First-principles data

Ta₂Nb₅Co₆ (No. 166) was studied in DFT (r2SCAN), where its Ta 5d PDOS at EF (states/eV/Ta atom) equals 0.72, its Nb 4d PDOS at EF (states/eV/Nb atom) equals 0.89 and its Co 3d PDOS at EF (states/eV/Co atom) equals 0.76. Within DFT (r2SCAN), Fe₅Co₂ (No. 166) is found to have a Fe 3d PDOS at EF (states/eV/Fe atom) of 0.25 and a Co 3d PDOS at EF (states/eV/Co atom) of 0.11. Within r2SCAN+rVV10, HfVTe₄ (No. 10) is found to have a Hf 5d PDOS at EF (states/eV/Hf atom) of 0.14, a V 3d PDOS at EF (states/eV/V atom) of 0.76, a Te 5s PDOS at EF (states/eV/Te atom) of 0.007 and a Te 5p PDOS at EF (states/eV/Te atom) of 0.27. Y₆Co₂Pd (No. 71) was studied in DFT (r2SCAN), where its Y 4d PDOS at EF (states/eV/Y atom) equals 0.91, its Co 3d PDOS at EF (states/eV/Co atom) equals 0.59 and its Pd 4d PDOS at EF (states/eV/Pd atom) equals 0.13. Within r2SCAN+rVV10, Ca₃Au₂Bi₃ (No. 63) is found to have a Ca 3d PDOS at EF (states/eV/Ca atom) of 0.20, an Au 5d PDOS at EF (states/eV/Au atom) of 0.088, a Bi 6s PDOS at EF (states/eV/Bi atom) of 0.025 and a Bi 6p PDOS at EF (states/eV/Bi atom) of 0.49. TiNbCu₂Ge₄ (No. 99) was studied in DFT (r2SCAN), where its Ti 3d PDOS at EF (states/eV/Ti atom) equals 0.54, its Nb 4d PDOS at EF (states/eV/Nb atom) equals 0.41, its Cu 3d PDOS at EF (states/eV/Cu atom) equals 0.049, its Ge 4s PDOS at EF (states/eV/Ge atom) equals 0.007 and its Ge 4p PDOS at EF (states/eV/Ge atom) equals 0.10. Within DFT (r2SCAN), Pd₉GaSn₂ (No. 123) is found to have a Pd 4d PDOS at EF (states/eV/Pd atom) of 0.66, a Ga 4s PDOS at EF (states/eV/Ga atom) of 0.20, a Ga 4p PDOS at EF (states/eV/Ga atom) of 0.17, a Sn 5s PDOS at EF (states/eV/Sn atom) of 0.15 and a Sn 5p PDOS at EF (states/eV/Sn atom) of 0.22. BaScF6 (R-3m) was studied in DFT (r2SCAN), where its Ba 5d PDOS at EF (states/eV/Ba atom) equals 0.009, its Sc 3d PDOS at EF (states/eV/Sc atom) equals 0.028 and its F 2p PDOS at EF (states/eV/F atom) equals 0.77. Within DFT (r2SCAN), Ti₄MnBi₂ (No. 140) is found to have a Ti 3d PDOS at EF (states/eV/Ti atom) of 0.48, a Mn 3d PDOS at EF (states/eV/Mn atom) of 0.47, a Bi 6s PDOS at EF (states/eV/Bi atom) of 0.007 and a Bi 6p PDOS at EF (states/eV/Bi atom) of 0.072. Sr₂MgZn₂ (No. 71) was studied in DFT (r2SCAN), where its Sr 4d PDOS at EF (states/eV/Sr atom) equals 0.65 and its Zn 3d PDOS at EF (states/eV/Zn atom) equals 0.004. Ti₄VSiSb₂ (No. 140) was studied in DFT (r2SCAN), where its Ti 3d PDOS at EF (states/eV/Ti atom) equals 1.19, its V 3d PDOS at EF (states/eV/V atom) equals 0.97, its Si 3p PDOS at EF (states/eV/Si atom) equals 0.061, its Sb 5s PDOS at EF (states/eV/Sb atom) equals 0.011 and its Sb 5p PDOS at EF (states/eV/Sb atom) equals 0.091. TaAu₈ (No. 139) was studied in DFT (r2SCAN), where its Ta 5d PDOS at EF (states/eV/Ta atom) equals 1.24 and its Au 5d PDOS at EF (states/eV/Au atom) equals 0.093. YCrSb3 (Pbcm) was studied in DFT (r2SCAN), where its Y 4d PDOS at EF (states/eV/Y atom) equals 0.37, its Cr 3d PDOS at EF (states/eV/Cr atom) equals 0.53, its Sb 5s PDOS at EF (states/eV/Sb atom) equals 0.040 and its Sb 5p PDOS at EF (states/eV/Sb atom) equals 0.29. NiPtCu₆ (No. 123) was studied in DFT (r2SCAN), where its Ni 3d PDOS at EF (states/eV/Ni atom) equals 0.75, its Pt 5d PDOS at EF (states/eV/Pt atom) equals 0.29 and its Cu 3d PDOS at EF (states/eV/Cu atom) equals 0.20. Mg8Rh2Cu (C2/m) was studied in DFT (r2SCAN), where its Rh 4d PDOS at EF (states/eV/Rh atom) equals 0.31 and its Cu 3d PDOS at EF (states/eV/Cu atom) equals 0.060. Within DFT (r2SCAN), ordered Hf₀.₅Zr₂.₅Si₂ (No. 83) is found to have a Hf 5d PDOS at EF (states/eV/Hf atom) of 1.23, a Zr 4d PDOS at EF (states/eV/Zr atom) of 0.95 and a Si 3p PDOS at EF (states/eV/Si atom) of 0.13.